DFT results

- gamma-Fe2SiO4 in Fd-3m: PBEsol ρ_calc 4.986 g/cm³, mean NN distance 1.783 Å, a-axis length 8.158 Å, average of the 6 shortest interatomic distances from the Fe site 2.106 Å [expt.: density 4.848 g/cm³ (γ, spinel type, X-ray density), a = 8.234 Å (ringwoodite (spinel), synthetic)]
- Hg4MgSeTe4 in R3m: PBEsol ρ_calc 7.062 g/cm³, mean NN distance 2.763 Å, a-axis length 4.558 Å, c-axis length 55.53 Å, average of the 4 shortest interatomic distances from the Mg site 2.781 Å